A neutral Ni(Pt) center in PtNi3Al4 [I4/mmm, #139] (supercell size: 32 atoms, reference: pure elements) was studied in MACE-MPA-0 (machine-learned potential), where its defect formation enthalpy ΔHf equals 0.78 eV. Within MACE-MPA-0 (machine-learned potential), a neutral H interstitial in TaNb2P3 [Cm] (48-atom cell, from the pure elements) is found to have a defect formation enthalpy ΔHf of 0.00 eV. Within r²SCAN, a neutral He(i) center in FeTeSe [P2/m, #10] (supercell size: 24 atoms, reference: pure elements) is found to have a defect formation enthalpy ΔHf of 2.04 eV. A neutral Ni(Pd) center in ScPdNi4 [F-43m, #216] (supercell size: 24 atoms, reference: pure elements) was studied in TM (remark: doubtful: it includes the strain energy of another functional's geometry), where its defect formation enthalpy ΔHf equals 0.89 eV.